DFT results

Within rev-vdW-DF2, the band of the La-O stretch of OH bonded to La (one mode per cell) at the reacting site before the step La-O-H* + HfCl4 → La-O-HfCl3* + HCl (earlier: LaCp3 binds at O-H and loses Cp as CpH, then H2O replaces the grafted group's Cp with OH, releasing CpH (twice)) on α-cristobalite SiO2(101) surface with 4.9 single silanol groups per nm² (1.6 nm² per periodic cell) (remark: other bonds also changed, which the equation doesn't show) is found to have an average length of the bonds undergoing the stretching vibration of 2.146 Å.